crystal, symmetry, system, functional, remark, ΔE relative to the P4/mmm ordered structure (33% unlike pairs) [meV per atom]
Mg6AuAg, P4/mmm, P4/mmm atomic arrangement with 67% mixed pairs, EAM (force field), -, 0.068
BaSrHf2O6, P4/mmm, P4/mmm atomic arrangement with 67% mixed pairs, PET-OMat-S (machine-learned potential), -, 1.990
RuCoAl2, P4/mmm, P4/mmm order with 67% unlike pairs, DFT-PBE, doubtful: it includes the strain energy of another functional's geometry, -11.47